DFT results

C3Si2Ti (space group P3m1) (under biaxial strain of -0.75% in the (0001) plane) was studied in PBEsol, where its effective mass of electrons equals 0.91 m0.

Within PBE, IrRu3O8 (space group Cmmm) is found to have an electronic density of states near the Fermi level (within about 0.4 eV) of 0.581 states/eV per atom.